Simulation summary

Within TPSS, VO2 (Fm-3m) (remark: doubtful: it includes the strain energy of another functional's geometry) is found to have an E_f of -2.09 eV per atom. Experiment gives VO2 (P21/c) a formation enthalpy of -713 kJ/mol, or -2.46 eV/atom (298 K).

Pb3 S4 Se1 Zn2 (R3m) was studied in SCAN (remark: doubtful: it includes the strain energy of another functional's geometry), where its E_f equals -0.54 eV per atom.

Within SevenNet-l3i5 (machine-learned potential), C2 Cr3 Mo2 (C2/m) is found to have an E_f of -0.14 eV per atom.

Within TM, Al1 La1 O1 (P4/nmm) is found to have an E_f of -1.90 eV per atom.

Within GGA-PBEsol, F12 Hf1 Pb2 Zr1 (C222) is found to have an E_f of -3.25 eV per atom.

Within GAM, Al1 Ga1 Na2 Te4 (Pc) is found to have an E_f of -0.43 eV per atom.

Within GGA-PBEsol, Ca2 Fe1 O6 Pb1 (I4/m) (remark: not the ground state) is found to have an E_f of -1.85 eV per atom.

Mn1 Ni1 Rh1 Ta1 (I-4m2) was studied in PET-OMat-S (machine-learned potential), where its E_f equals -0.30 eV per atom.

Ag1 Al1 Mo3 Ru3 (Pmm2) was studied in HSE, where its E_f equals 0.19 eV per atom.

In4Bi2Se9 (P-1) was studied in r2SCAN+rVV10 (remark: doubtful: it includes the strain energy of another functional's geometry), where its E_f equals -0.58 eV per atom.

Within GGA-PBEsol, Ni2Cu4In7Sn (Pm) is found to have an E_f of -0.01 eV per atom.

Within GGA-PBEsol, Cd1 Mg3 S2 Te2 (R3m) is found to have an E_f of -0.94 eV per atom.